Computed values

compound	symmetry	system	measured	method	remark	result
Hf2Zr2NbS10	P-3m1	neutral Nb interstitial, 45-atom cell	-	rVV10	-	density of states within about 0.4 eV of the Fermi level 0.389 states/eV per atom
tetragonal SrRhAl4Si2	P4/mmm	Ga dopant on an Al site (Ga_Al), 1/16 substitution	-	DFT (PBEsol)	-	density of states within about 0.4 eV of the Fermi level 0.248 states/eV per atom
(1 1 1) cubic Sc2CrH6 surface	Fm-3m	15.0 Å thick film	-	r²SCAN+rVV10	-	ionization energy 3.2 eV
orthorhombic BaMgLa2O5	Immm	neutral Ba vacancy defect (Vac_Ba), 45-atom simulation cell	-	PBEsol+D3(BJ)	-	computed widest gap near the Fermi level 3.140 eV; computed gap between filled and empty levels 0.000 eV
LiSiGeAs3	Cc	-	-	r2SCAN meta-GGA	-	density 4.137 g/cm³; mean distance to the nearest neighbour 2.366 Å; lattice constant a 6.979 Å; lattice constant b 11.86 Å; lattice constant c 6.973 Å; β of the conventional cell 112.4 °
Hf2ZrTiO8	C2/m	-	-	DFT (PBEsol)	-	lattice constant a 9.506 Å; lattice constant b 6.318 Å; lattice constant c 4.785 Å
tetragonal Y3Ag2Ga	P4/mmm	-	-	HSE06 hybrid DFT	-	density of states within about 0.4 eV of the Fermi level 0.506 states/eV per atom
(1 1 0) cubic K3CrH6 surface	Fm-3m	8.9 Å thick film	-	HSE12s	-	computed band gap 3.7 eV
SrReF6	Fm-3m	(110) surface, 9.2 Å film	-	HSE06 hybrid DFT	-	largest spin moment on one atom 1.773 μB
orthorhombic ScAlTa2O8	Cmmm	-	-	SOGGA	-	mean electron mass 1.01 m_e
rhombohedral VS2H	R3m	-	-	HSE06+BSE	-	median energy of the optical transitions 3.761 eV
(11-20) hexagonal Ti4C2GeSn surface	P-6m2	7.8 Å thick film	-	DFT (PBEsol)	-	work function 3.7 eV
orthorhombic SiSe2	-	-	SiSe2 (phase not stated): band gap 2.4 eV	r²SCAN+D3(BJ)-ATM	-	computed widest gap near the Fermi level 2.060 eV; computed gap between filled and empty levels 2.060 eV
Rh2ZnSn4	R-3m	Ag substituting for Zn, 1 in 4	-	r2SCAN meta-GGA	-	lattice constant a 4.328 Å; lattice constant c 27.11 Å; mean distance from the doped site to its 2 nearest neighbours 2.800 Å; change in volume per atom 0.661 %
trigonal Ti9Al3CN2	P-3m1	-	-	mTASK	-	density of states within about 0.4 eV of the Fermi level 0.750 states/eV per atom
(0 1 0) monoclinic Fe3Pt2Ni surface	C2/m	7.9 Å thick film	-	r2SCAN meta-GGA	-	density of states within about 0.2 eV of the Fermi level 0.601 states/eV per atom; spin polarisation near the Fermi level -48.71 %; largest spin moment on one atom 3.264 μB
monoclinic Sn3O4	P2_1/c	2D sheet, 1L	-	HSE06+D3	-	cleavage energy 0.3 J/m2
tetragonal Y2Ni3IrGe4	P-4m2	neutral Ge-on-Ni antisite (Ge_Ni) (4-fold site), 30-atom simulation cell	-	HSE06 hybrid DFT	-	density of states within about 0.4 eV of the Fermi level 0.323 states/eV per atom
TiSn2Pt2Se10	-	2D sheet	-	DFT (PBEsol)	-	electron affinity 5.4 eV
tetragonal Mg3Cd2ZnTe6	P-4m2	neutral Cd vacancy defect (Vac_Cd), 48-atom simulation cell	-	SCAN+rVV10	doubtful: the moment doesn't fit the electron count, so bands are partly filled on this k-mesh	net spin moment of the cell 1.531 μB; largest spin moment on one atom 0.222 μB
(1 0 1) tetragonal Fe2CoPd3 surface	P4/mmm	10.3 Å thick film	-	vdW-DF-cx	-	density of states within about 0.2 eV of the Fermi level 1.158 states/eV per atom; spin polarisation near the Fermi level -78.72 %; largest spin moment on one atom 3.154 μB
Ti6Bi2N	P-3m1	-	-	DFT (PBEsol)	-	elastic constant C33 221.9 GPa; elastic constant C44 37.53 GPa; Poisson's ratio (Hill average) 0.372; longitudinal speed of sound in a polycrystal 4.565 km/s; transverse speed of sound in a polycrystal 2.062 km/s; elastic Debye temperature 272.8 K
tetragonal ZrAuAl2	P4/mmm	-	-	HSE06 hybrid DFT	-	density of states within about 0.4 eV of the Fermi level 0.335 states/eV per atom
Cu2CdSiS2Te2	Fmm2	-	-	PET-OMAD-S+D3(BJ) (machine-learned potential)	-	volume 22 Å³/atom